DFT results

| compound | symmetry | functional | electronic density of states at the Fermi level N(E_F) [per eV per atom] |
|---|---|---|---|
| Ru2SnGe | P4/mmm | r2SCAN meta-GGA | 0.19 |